First-principles data

a freestanding ZrO2 membrane with (010) faces and 6 cation layers, derived from the polar oIII polymorph (Pca2_1) (spontaneous polarization along c, 2×1 cell, bare surfaces, co-doped with 1 La (on Zr) and 1 H (interstitial) per 54 Å², dopants in the outermost cation plane) was studied in r2SCAN+rVV10 (remark: this method missed its lab check; the doped film is only metastable with the dopants in the middle), where its energy change on moving La from the middle of the film to the given site (negative if favorable) equals -1.662 eV per La.
P substituting for Si at the coincidence interface of tetragonal MoSi2(110) with Ti-terminated TiN(111) (substituting on the most open Si site, one solute atom per 0.71 nm², matched at 4:9 surface cells, rotated by 0.1°, TiN strained by 0.9% and 0.6%) was studied in r2SCAN (remark: not checked against measurements; an idealized interface, with no sites tried inside the TiN), where its segregation energy relative to a substitutional site in bulk MoSi2 (negative = favorable segregation) equals -0.16 eV.
Within r2SCAN with half a core hole, an O atom (neighbours Zn at 1.93 Å (which has 4 O), Zn at 2.09 Å (4 O), In at 2.18 Å (4 O), In at 2.23 Å (6 O); 3.15 Å from the defect) at an O vacancy (charge 0; the missing O was bonded to 2 In and 1 Ga; nearest metals In at 1.7 Å, In at 1.8 Å, Ga at 2.4 Å, Ga at 3.5 Å and In at 3.7 Å) in a-InGaZnO4 (cooling rate 270 K/ps) (1 eV line broadening, absolute energy scale set by the measured peak of ZnO) (remark: not checked against measurements; a learned potential made the glass; includes a lasting rearrangement of the glass) is found to have an O K-edge absorption cross section at the 1st of 5 peaks of 1.01 Mb, a cross section at the 2nd of 5 maxima in the O K-edge NEXAFS of 1.00 Mb, a σ_abs at the 3rd of 5 O K-edge peaks of 0.82 Mb, an O K-edge absorption cross section at the 4th of 5 peaks of 0.73 Mb and an O K-edge absorption cross section at the 5th of 5 peaks of 0.45 Mb.
F-doped 2H-WSe2 (P63/mmc, 6.25% of Se sites substituted, 2.0×10²¹ cm⁻³) (bulk layered crystal, periodic array of neutral dopants, at the undoped r2SCAN+rVV10 lattice, a competing form, site symmetry 3m) was studied in r2SCAN+rVV10 (remark: not checked against measurements), where its energy relative to the preferred form with site symmetry m equals 0.24 eV, its mean NN distance d_NN of F equals 2.317 angstrom, its displacement of the F atom from its ideal lattice site equals 0.32 angstrom and its total moment μ_tot per dopant equals 1 μ_B.
Within RPBE ΔSCF on r2SCAN+rVV10 geometries, a C atom (bonded to 2 H, C and Ru) of intact adsorbed RuCpEt(CO)2 on bare (111)-oriented copper surface (areal coverage of 1.14 per square nanometer) (remark: its lab check passed, but had no case like this) is found to have a C 1s core-level binding energy relative to E_F (calibrated against one experimental peak) of 284.13 eV.
Within rev-vdW-DF2, the reaction MoH2Cp2* → MoHCp2* + H* on Mo(321) precovered with 6.6 CO per nm² (supercell area of 1.67 nm²) (remark: this method missed its lab check on clean surfaces' barriers) is found to have an E_TS − E(gas-phase reactant) of -3.17 eV and a ΔΔE_TS (covered − clean, each vs. gas phase) of 1.30 eV.
Within harmonic transition-state theory on rev-vdW-DF2, the reaction Ni(dmap)2* → Ni(CH3N(CH3)CHCH(CH3)O)(dmap)* + H* on Ni/Si-terminated NiSi(111) precovered with 3.9 I per nm² (1.54 nm² cell, dmap: 1-dimethylamino-2-propoxide) (remark: this method missed its lab check on clean surfaces' barriers; the barrier may be far too high, as the path may not begin at the reactant's lowest pose; the layer rearranges into a higher form than its reference, and a lower one may exist; any barrier to entering the layer is left out; may be too fast, as any rise to the separated fragments isn't counted) is found to have a base-10 logarithm of the reaction probability per incident gas molecule at 300 °C, if not blocked by the layer of 0.0.
A defect pair of Nb on the Zr site and C on the O site (Nb_{Zr}–C_{O}) in monoclinic zirconia (charge 0, spin 1/2, on the O site with 4 Zr at a mean 2.21 Å, about C1 symmetry, nucleus: Nb with 6 O at 1.94 to 2.33 Å and 1 C at 2.01 Å, part of the defect, 2.01 Å from the atom with the most spin) was studied in DD-PBE0 on HSE06 geometries (remark: this charge is never the stable one), where its atomic spin population (Voronoi partitioning) equals -0.013 electrons.
Within r2SCAN, O on As's site next to interstitial H in zinc-blende GaAs (F-43m) (charge 0, C3v symmetry, local vibrational mode: the 4th highest of 4) (remark: the cell may be too small; may lie within the host's longitudinal optical band) is found to have a harmonic frequency of 293 cm-1.
Within B2GP-PLYP-D3(BJ)//ωB97X-D3(BJ), the gas-phase dissociative electron attachment e⁻ + Hf(allyl)(NMe2)3 → Hf(NMe2)3 + allyl⁻ (remark: not checked against measurements) is found to have a 0 K thermochemical limit for the reaction of 2.59 eV.
Within rev-vdW-DF2, the sublimation 1/2 Bi2(Et)4(s) → BiC4H10(g) (molecular crystal, space group P21/c, 2 formula units per primitive cell) (remark: this method missed its lab check on differences between like compounds; probably too high, as the crystal has no thermal expansion or disorder) is found to have a Δ_subS at 298 K and 1 bar of 204 J/(mol K).
Within DD-r2SCAN, a defect pair of interstitial Si and a substitutional Au dopant (Si_{i}–Au_{Si}) in silicon (Si) (total spin moment of 1 μB in the 0 charge state and 0 μB in the -1 charge state, with a metastable structure in the -1 charge state) (remark: it has rearranged away from the named sites; one charge is never the lowest (negative U); such barriers missed their lab check, and real ones can be far lower) is found to have a classical electron trapping barrier from configuration-coordinate potential energy curves, defect charge 0 before capture of 0.18 eV and a Marcus activation energy for electron capture by the defect in charge state 0 of 0.15 eV.
the reaction NiCp(NO)* → Ni(cyclo[CCHCHCHCH])(NO)* + H* on Si-terminated NiSi2(111) precovered with 7.8 Cl per nm² (supercell area of 1.15 nm²) was studied in harmonic transition-state theory on optB88-vdW//rev-vdW-DF2 (remark: the same calculation in rev-vdW-DF2 missed its lab check on clean surfaces' barriers; an adsorbed state may be short-lived; the surface itself rearranges; the layer rearranges into a higher form than its reference, and a lower one may exist; may be too fast, as any rise to the separated fragments isn't counted), where its base-10 logarithm of the forward reaction rate constant in s⁻¹ at 200 °C equals -11.8, its base-10 logarithm of the forward reaction rate constant in s⁻¹ at 300 °C equals -7.7 and its base-10 logarithm of the forward reaction rate constant in s⁻¹ at 400 °C equals -4.8.
Within HSE06, Br on O's site in monoclinic HfO2 (P21/c) (charge +2, spin 1/2, on the O site with 3 Hf at a mean 2.08 Å, about C1 symmetry, nucleus: Br with 2 O at 2.34 to 2.55 Å and 4 Hf at 2.52 to 3.00 Å, part of the defect, 2.34 Å from the atom with the most spin) (remark: this charge is never the stable one) is found to have a ⁷⁹Br nuclear quadrupole coupling constant (NQCC), eQV_zz/h of 233 MHz, an EFG asymmetry (V_xx − V_yy)/V_zz of 0.16, an atomic spin population (Voronoi partitioning) of 0.290 electrons, a l = 0 projected spin population in the atom's PAW sphere of 0.009 electrons, a l = 1 component of the spin population in the atom's PAW sphere of 0.232 electrons and an atomic d spin population ρ_d (PAW sphere) of 0.005 electrons.
AlH(N(CH3)2)2 adsorbed on Al/Cu-terminated θ-CuAl2(101) was studied in r2SCAN+rVV10//rev-vdW-DF2 (remark: the same calculation in rev-vdW-DF2 missed its lab check), where its adsorption energy (negative values indicate binding) equals -2.70 eV and its formation energy (reference phases: Al(s), CH4(g), NH3(g), H2(g)) equals 1.53 eV.
the Ruddlesden-Popper phase Sr4Hf3O10 (P21/c film, (001) orientation, biaxial strain of 0%, a ≤ b along the ideal Ruddlesden-Popper axes) was studied in LDA (remark: the same calculation in r2SCAN+rVV10 missed its lab check; the Ruddlesden-Popper cell can't hold tilts that may lower it; r2SCAN+rVV10 missed a lab check of how strain shifts anatase's soft mode), where its soft-mode frequency along the a axis equals 132 cm-1, its soft-mode frequency (E ∥ b) equals 132 cm-1, its soft-mode frequency along the c axis equals 149 cm-1, its soft-mode dielectric strength normalised to the sum over all polar phonons (E ∥ a) equals 0.16, its fractional soft-mode contribution to ε_ion along b equals 0.16 and its proportion of the ionic dielectric response along c arising from the soft phonon equals 0.16.
Br bound to the Ni vacancy in trinickel aluminide (Ni3Al) (Pm-3m) (Br coordinated by 8 Ni and 4 Al, vacancy formation energy included, Br from HBr releasing H2, removed Ni referenced to elemental Ni) was studied in RPBE on rescaled r2SCAN geometries (remark: not checked against measurements; run without spin, though r2SCAN would give the crystal moments), where its E_sol (no ZPE) equals 3.33 eV and its energy of solution corrected for zero-point vibrations using r2SCAN frequencies equals 3.33 eV.
Within PBEsol ΔSCF on r2SCAN+rVV10 geometries, a surface O atom (bonded to Ti, and to Ti of the adsorbate; 0.3 Å above the adsorbate-free surface's top heavy atom) beside the adsorbed product of the step O-H* + Ti(OEt)4 → O-Ti(OEt)3* + EtOH on hydroxylated anatase TiO2(001), with 4.7 terminal OH per nm² (coverage 0.78 per nm²) (remark: its lab check passed, but had no case like this; the real surface's full reconstruction is left out; the product may have lower forms) is found to have an O 1s core-level binding energy (CLBE, from the surface's pre-adsorption vacuum level, aligned to one measured peak) of 535.45 eV and an O 1s binding energy shift relative to the substrate peak of -0.23 eV.
An N atom (bonded to 2 C and Hf, and to Al of the surface) of intact adsorbed HfCp(NMe2)3 on bare (111)-oriented aluminum surface (areal coverage of 0.91 per square nanometer) was studied in RPBE ΔSCF on r2SCAN+rVV10 geometries (remark: not checked against measurements; the hole is probably overscreened in this small cell), where its core-level N 1s binding-energy shift (relative to N bonded to 2 C and Hf in gaseous HfCp(NMe2)3, a mean over 3 such atoms, after adding the adsorbate-free surface's work function) equals 0.49 eV.
the reaction HCO* → CH* + O* on Si/Ti-terminated Ti5Si3(0001) was studied in harmonic transition-state theory on rev-vdW-DF2 (remark: this method missed its lab check on barriers; the program warned about an electronic state; an adsorbed atom has sunk below the surface), where its log10 of the reverse rate constant in s⁻¹ at 300 °C, per site at unit coverages equals -13.1.
Within r2SCAN, an O atom (bonded to 1 In and 2 Ga; 3.20 Å from the defect) at an O vacancy (charge 0; the missing O was bonded to 3 Ga; nearest metals Ga at 1.6 Å, Ga at 1.7 Å, Ga at 2.3 Å, Ga at 2.9 Å and Ga at 3.1 Å) in amorphous indium gallium oxide with an atomic In:Ga ratio of 1:2 (remark: not checked against measurements; a learned potential made the glass; with the core hole its sign may differ) is found to have an O 1s binding energy shift in the initial-state approximation, relative to the O mean in the pristine film of -0.04 eV and an O 1s BE shift (initial state only, same atom, defective minus pristine) of -0.19 eV.
Within r2SCAN molecular dynamics, one impact of a neutral 25 eV Ne atom on structurally rearranged model of a-Si3N4 with F and NH species (impinging normally, impact parameters 1.77 Å (H, 0.7 Å above the top) and 1.30 Å (N, at the top), slab 0 K, depth below the host's uppermost atom, negative if above) (remark: one trajectory, not a mean; a learned potential made the glass) is found to have an E_kin of the slab at 26.5 fs of 8.54 eV, an E_kin of the slab at 36.4 fs of 8.32 eV, an E_kin of the slab at 53.6 fs of 6.30 eV, an E_kin of the slab at 70.6 fs of 8.51 eV, an E_kin of the slab at 88.8 fs of 9.92 eV and an E_kin of the slab at 106.4 fs of 8.65 eV.
A defect pair of a vacant Al site and Ga on the Al site (Va_{Al}–Ga_{Al}) in α-alumina (charge -1, spin 1, about C1 symmetry, nucleus: O with 4 Al at 1.86 to 2.01 Å, 2.5 Å from the atom with the most spin) was studied in DD-PBE0 on HSE06 geometries, where its Fermi contact hyperfine coupling a_iso of ¹⁷O equals -8.54 MHz, its A_dip(¹⁷O) (A∥ = A_iso + 2A_dip) equals -7.70 MHz and its atomic spin population (Voronoi partitioning) equals 0.085 electrons.
An O atom (neighbours Zn at 1.91 Å (which has 4 O), Zn at 1.93 Å (4 O), Zn at 1.96 Å (3 O), Zn at 2.01 Å (4 O); 5.97 Å from the defect) at an O vacancy holding one H (charge 0; as H on metal; the missing O was bonded to 4 Zn; nearest metals Zn at 1.9 Å, Zn at 2.1 Å, Zn at 2.1 Å, Zn at 2.7 Å and Zn at 3.3 Å) in amorphous In-Zn oxide (In:Zn = 1:3) was studied in LAK on r2SCAN geometries (remark: not checked against measurements; a learned potential made the glass; the structure isn't a minimum in HSE06; it may ionize in a larger cell; this form is never the stable one in HSE06), where its ¹⁷O isotropic hfcc equals -32.1 MHz, its principal ¹⁷O hyperfine coupling constant of smallest magnitude equals -25.8 MHz, its principal value of A(¹⁷O) with the second-largest magnitude equals -26.0 MHz and its ¹⁷O hyperfine principal value (largest in magnitude) equals -44.5 MHz.